Computed values

Zr3Pd2Zn (P4mm, tetragonal), neutral point defect v_Pd (13-fold site), relative to the pure elements, supercell of 24 atoms / PET-OMAD-S (machine-learned potential) / formation enthalpy 2.02 eV
Ge5Si2 (Imma, orthorhombic), neutral point defect v_Ge (site 1 of 3), Si-rich limit, 28-atom supercell / DFT-PBEsol (remark: doubtful: a label or description may not fit the structure that was computed) / formation enthalpy 2.23 eV
orthorhombic Ga2Se3 (Imm2, orthorhombic), neutral point defect Se_i, Se-rich limit, 45-atom supercell / DFT-HSE06 (remark: doubtful: it includes the strain energy of another functional's geometry) / formation enthalpy 1.69 eV
In3Ga2Al3P8 (Pm, monoclinic), neutral point defect P_i, relative to the pure elements, supercell of 32 atoms / r²SCAN+D3(BJ)-ATM / formation enthalpy 3.13 eV
ScIn2CrS6 (R3, rhombohedral), neutral point defect Li_i, relative to the pure elements, supercell of 40 atoms / DFT-r2SCAN / formation enthalpy -1.23 eV
ZrNi2Zn3 (P6/mmm, hexagonal), neutral point defect Zr_Zn, relative to the pure elements, supercell of 36 atoms / MACE-MPA-0 (machine-learned potential) (remark: doubtful: the cell, or its vacuum, may be too small for this result) / formation enthalpy 0.00 eV
In2TeSe (R-3m, rhombohedral), neutral point defect Se_In, relative to the pure elements, supercell of 28 atoms / DFT-PBEsol / formation enthalpy 0.85 eV
Zr2Ti3N5 (Immm, orthorhombic), neutral point defect B_i, relative to the pure elements, supercell of 50 atoms / r²SCAN+SOC (remark: doubtful: it includes the strain energy of another functional's geometry) / formation enthalpy 3.82 eV